Task: estimate the DFT (r2SCAN) result for an O atom (bonded to 2 Ga and 1 Zn; 3.69 Å from the defect) at interstitial H (charge -1; as H on metal; nearest metals Zn at 1.6 Å, Ga at 2.0 Å, Zn at 3.0 Å, Zn at 3.1 Å and In at 3.2 Å) in reduced-density amorphous InGaZnO$_{4}$ (ρ = 5.53 g cm⁻³) (remark: such values missed their lab check; a learned potential made the glass; usually not the lowest form at this charge).
Answer: quadrupole coupling C_Q of ¹⁷O 4.15 MHz and field-gradient asymmetry η 0.70